Computed values

| Crystal | System | Functional | Remark | Average reaction energy from zero to this coverage [eV] | Mean energy change of the reaction on going from 10.9 nm⁻² to this coverage [eV] |
|---|---|---|---|---|---|
| initially bare InP(110), after adsorbing 12.2 I per nm² | reaction 1/2 I2(g) → I(surface), 1.47 nm² cell | r2SCAN+rVV10 | this method missed its lab check on metals; a lower structure may exist; a rebuilt layer, which a real surface needn't reach | -0.99 | -0.49 |